Computed values

formula; symmetry; theory; remark; average electron effective mass [m_0]
Ca2ClFH4Rb2; I4/mmm; PBEsol; -; 0.51
Se3Y2; R-3c; AM05; -; 0.83
ordered Mg0.25Cd0.5Zn0.25Se; P-42m; PBEsol; -; 0.10
Ca3CdCl4F4; Pm; r2SCAN+D3(BJ); -; 0.66
CsRbAu2Cl2F4; Cm; rev-vdW-DF2; doubtful; 4.85
ordered Cd0.25Hg0.5Zn0.25S; P3m1; MS-PBEl; -; 0.07
Mg2CdZnS4; I-42m; TASK; -; 0.29
In2LuN5Sc2; Imm2; PBEsol; doubtful; 0.81